Computed values

aluminum nitride (AlN), Ge(Al)-Li(Al) pair, charge 0, spin 1/2, about Cs symmetry, nucleus: N with 4 Al at 1.89 to 1.90 Å, 2.88 Å from the atom with the most spin by HSE06 → smallest-magnitude principal value of the ¹⁴N hyperfine tensor 0.95 MHz, ¹⁴N HFC principal value A_ii (second largest in magnitude) 0.99 MHz, principal ¹⁴N hyperfine coupling constant of largest magnitude 8.45 MHz, part of the ¹⁴N hyperfine constant a_iso due to core-electron spin polarization -2.32 MHz